DFT results

aluminum antimonide AlSb in I$\bar{4}$m2, (1 0 0) facet, 21.7 Å film by GGA-PBEsol => work function φ 4.23 eV [expt.: AlSb (zincblende, F-43m): work function = 4.86 eV]
manganese aluminum germanide MnAlGe, (100) thin film, about 10 Å thick, with Na for the outermost Mn by r²SCAN => work function φ 2.07 eV
MgTiAgTl intermetallic in F$\bar{4}$3m, (1 1 0) facet, 12.0 Å film by RPBE => work function φ 3.98 eV
platinum telluride PtTe in R$\bar{3}$m, two-dimensional structure, 2 layers by r2SCAN+rVV10 => work function φ 4.82 eV